Calculated properties

According to r²SCAN+rVV10, PbI2/WSTe bilayer has an adhesion energy of 12.1 meV/Å², an interlayer distance of 3.84 angstrom and a dipole-induced potential step at the interface of -0.00506 eV.